Calculated properties

Calculations on a neutral V vacancy (site 4 of 4) in V8GaC4 (P-1) (26-atom cell) with DFT (PBEsol) yield a density of states within about 0.4 eV of the Fermi energy of 0.726 states/eV per atom. Calculations on a neutral Mo-on-Zr antisite defect (MoZr) in Zr2MoRh (Fm-3m) (supercell size: 32 atoms, reference: pure elements) with DFT (PBEsol) yield a defect formation enthalpy ΔHf of 0.6 eV.